When La2AuAl2 intermetallic in C2/m, #12 is calculated with r2SCAN meta-GGA, the σ_abs/V for a small spherical nanoparticle in water at λ = 400–700 nm is 19 μm²/μm³ and the σ_abs/V for a small spherical nanoparticle in water at λ = 700–1350 nm is 5.8 μm²/μm³.
We ran r2SCAN meta-GGA on MgRhGa intermetallic in P-6m2, #187 and found that its σ_abs/V for a small spherical nanoparticle in water at λ = 400–700 nm is 15 μm²/μm³ and its σ_abs/V for a small spherical nanoparticle in water at λ = 700–1350 nm is 4.5 μm²/μm³.
We ran r2SCAN meta-GGA on La6Pt13Al4 intermetallic in Im-3m, #229 and found that its σ_abs/V for a small spherical nanoparticle in water at λ = 400–700 nm is 17 μm²/μm³ and its σ_abs/V for a small spherical nanoparticle in water at λ = 700–1350 nm is 4.1 μm²/μm³.
We ran r2SCAN meta-GGA on Sr2InGa2 intermetallic in C2/m, #12 and found that its σ_abs/V for a small spherical nanoparticle in water at λ = 400–700 nm is 14 μm²/μm³ and its σ_abs/V for a small spherical nanoparticle in water at λ = 700–1350 nm is 4.7 μm²/μm³.
We ran r2SCAN meta-GGA on the rhodium silicide Rh3Si4 in Pnma, #62 and found that its σ_abs/V for a small spherical nanoparticle in water at λ = 400–700 nm is 9.2 μm²/μm³ and its σ_abs/V for a small spherical nanoparticle in water at λ = 700–1350 nm is 3.7 μm²/μm³.
When Hf4RhIr3 intermetallic in I4/mmm, #139 is calculated with r2SCAN meta-GGA, the σ_abs/V for a small spherical nanoparticle in water at λ = 400–700 nm is 19 μm²/μm³ and the σ_abs/V for a small spherical nanoparticle in water at λ = 700–1350 nm is 6.0 μm²/μm³.
We ran r2SCAN meta-GGA on La3MgNi8 intermetallic in R3m, #160 and found that its σ_abs/V for a small spherical nanoparticle in water at λ = 400–700 nm is 13 μm²/μm³ and its σ_abs/V for a small spherical nanoparticle in water at λ = 700–1350 nm is 4.3 μm²/μm³.
When MgAg2ZnAl in P3m1 is calculated with r2SCAN meta-GGA, the σ_abs/V for a small spherical nanoparticle in water at λ = 400–700 nm is 12 μm²/μm³ and the σ_abs/V for a small spherical nanoparticle in water at λ = 700–1350 nm is 9.1 μm²/μm³.
When La2Rh3Au in R-3m is calculated with r2SCAN meta-GGA, the σ_abs/V for a small spherical nanoparticle in water at λ = 400–700 nm is 13 μm²/μm³ and the σ_abs/V for a small spherical nanoparticle in water at λ = 700–1350 nm is 3.4 μm²/μm³.
We ran r2SCAN meta-GGA on Ca2ZnN in Cmcm and found that its σ_abs/V for a small spherical nanoparticle in water at λ = 400–700 nm is 26 μm²/μm³ and its σ_abs/V for a small spherical nanoparticle in water at λ = 700–1350 nm is 10 μm²/μm³.
When Ti5Zn2Ga5 intermetallic in C2/m, #12 is calculated with r2SCAN meta-GGA, the σ_abs/V for a small spherical nanoparticle in water at λ = 400–700 nm is 14 μm²/μm³ and the σ_abs/V for a small spherical nanoparticle in water at λ = 700–1350 nm is 4.8 μm²/μm³.
When Pd3Pt2Bi2 intermetallic in C2/m, #12 is calculated with r2SCAN meta-GGA, the σ_abs/V for a small spherical nanoparticle in water at λ = 400–700 nm is 16 μm²/μm³ and the σ_abs/V for a small spherical nanoparticle in water at λ = 700–1350 nm is 4.3 μm²/μm³.